Computed values

| crystal | space group | system | functional | remark | result |
|---|---|---|---|---|---|
| MgZnO₂ | No. 166 | -1.2% uniaxial deformation along [0001] | DFT (r2SCAN) | doubtful | harmonic mean of the directional hole effective masses 1.125 m0 |
| Cd₂HgF₆ | No. 164 | - | DFT (r2SCAN) | doubtful | harmonic mean of the directional hole effective masses 2.909 m0 |
| HfO2 | Pnma | - | DFT (PBE) | doubtful | harmonic mean of the directional hole effective masses 3.932 m0 |
| Pb4Mg4S7Se | Cm | - | DFT (LDA) | - | harmonic mean of the directional hole effective masses 0.331 m0 |
| Ga₃InP₄ | No. 160 | - | DFT (LDA) | - | harmonic mean of the directional hole effective masses 0.210 m0 |
| SnSi₂O₆ | No. 21 | at the lattice parameters of GeSi₂O₆ | DFT (PBE) | doubtful | harmonic mean of the directional hole effective masses 2.763 m0 |
| Pb₂GeSiO₈ | No. 115 | - | DFT (PBEsol) | doubtful | harmonic mean of the directional hole effective masses 7.321 m0 |
| CsGaF₄ | No. 119 | - | DFT (LDA) | - | harmonic mean of the directional hole effective masses 4.707 m0; VRH shear modulus G 10.93 GPa; isotropic Young's modulus in the Voigt–Reuss–Hill (VRH) scheme 29.57 GPa; C11 59.92 GPa; C12 12.34 GPa |
| Sc₂GaAlO₆ | No. 8 | -0.75% uniaxial deformation along [100] | optB88-vdW | doubtful | harmonic mean of the directional hole effective masses 1.859 m0 |
| TiSi3O8 | Cmmm | on the lattice of SnSi3O8 | DFT (PBEsol) | - | harmonic mean of the directional hole effective masses 1.509 m0 |
| ScIn₃N₄ | No. 8 | - | DFT (PBEsol) | doubtful | harmonic mean of the directional hole effective masses 0.324 m0 |
| cubic strontium magnesium tungstate | - | at 2 gigapascals | DFT (r2SCAN) | doubtful | harmonic mean of the directional hole effective masses 1.325 m0 |